Ta3Nb5As3P5 (space group No. 8); DFT-PBEsol; near-Fermi-level density of states (DOS, window half-width ≈ 0.4 eV): 0.226 states/eV per atom
AgCu4Bi (space group No. 216); DFT-HSE06 (remark: doubtful); near-Fermi-level density of states (DOS, window half-width ≈ 0.4 eV): 0.155 states/eV per atom
HfZrCSb (space group No. 164); vdW-DF-cx; near-Fermi-level density of states (DOS, window half-width ≈ 0.4 eV): 0.470 states/eV per atom
TaCoNiSi3 (space group No. 160); DFT-PBEsol (remark: doubtful: the average over energy may be far from the value at the Fermi level itself, and can even change the other way); near-Fermi-level density of states (DOS, window half-width ≈ 0.4 eV): 0.261 states/eV per atom
Hf3Zr2Se6Te4 (space group No. 156); DFT-PBEsol; near-Fermi-level density of states (DOS, window half-width ≈ 0.4 eV): 0.233 states/eV per atom
MgSc2In (space group No. 63); SG4; near-Fermi-level density of states (DOS, window half-width ≈ 0.4 eV): 0.809 states/eV per atom
Zr5Zn (space group No. 123), indium-for-zinc substitution (InZn), dopant: In, 25%; DFT-HSE06; near-Fermi-level density of states (DOS, window half-width ≈ 0.4 eV): 0.941 states/eV per atom
YCu3Al2 (space group P6/mmm), neutral Cu-on-Al antisite, 36-atom cell; r2SCAN+SOC; near-Fermi-level density of states (DOS, window half-width ≈ 0.4 eV): 0.434 states/eV per atom